{"compound": "SmNi4Ge", "space_group": "Cmmm", "method": "DFT (PBE)", "remark": "4f levels left out", "calculated band gap [eV]": 0.00}